compound	symmetry	case	functional	result
LuCuSi	P63/mmc	Y substituting for Lu, 1 in 8	SOGGA	DOS within ~0.4 eV of E_F 0.408 states/eV per atom
ordered Cd0.8Hg0.2O	C2/m	substitutional sulfur impurity at the oxygen site (SO) (next to 6 Cd), 1 out of 15	v2-sregTM	DOS within ~0.4 eV of E_F 0.303 states/eV per atom
Co2C (dicobalt carbide)	Pnnm	-	LDA	computed E_g 0.00 eV
Y3FeAg	-	(010)-oriented film, ca. 8 Å thick, in the ordered crystal's own setting	r2SCAN	DOS within ~0.2 eV of E_F 0.970 states/eV per atom
MgLa2Pd2	P4/mbm	neutral palladium vacancy (VPd), simulation box of 30 atoms	SCAN+rVV10	DOS within ~0.4 eV of E_F 0.703 states/eV per atom
Sc2PtPd	Fm-3m	neutral palladium-on-platinum antisite (PdPt), simulation box of 32 atoms	HSEsol	DOS within ~0.4 eV of E_F 0.480 states/eV per atom
(110) In2Te surface	C2/m	8.2 Å slab	r2SCAN	conduction band minimum below the vacuum level 4.20 eV
SrMgIrGe2	I-4m2	substitutional antimony impurity at the germanium site (SbGe), 1 out of 10	HSE06	DOS within ~0.4 eV of E_F 0.429 states/eV per atom